gas-phase ion-pair formation e⁻ + WO2Me2 → W(O)Me2⁺ + O⁻ + e⁻ by ωB97M-V//ωB97X-D3(BJ) (remark: not checked against measurements) → thermochemical threshold energy at 0 K 13.48 eV
ion-pair production in the gas phase (e + Rh(CO)(PH₃) → CO⁺ + Rh(PH₃)⁻ + e) by CCSD(T)//ωB97X-D3(BJ) (remark: not checked against measurements; a ground state's spin is unsure) → thermochemical threshold energy at 0 K 15.35 eV
gas-phase ion-pair formation e⁻ + SiH(NMe2)2 → Si(NMe2)2⁺ + H⁻ + e⁻ by ωB97M-V//ωB97X-D3(BJ) (remark: not checked against measurements) → thermochemical threshold energy at 0 K 8.53 eV
electron-attachment-induced fragmentation of vapor-phase InFI into InF⁻ and neutral I by ωB97M-V//ωB97X-D3(BJ) (remark: not checked against measurements) → thermochemical threshold energy at 0 K 0.47 eV